At the HSE06+D3 level, rhombohedral tellurium disulfide in R-3m, #166 (remark: doubtful: two programs disagree under rev-vdW-DF2) shows an energy relative to the C2 phase of 122.8 meV per atom.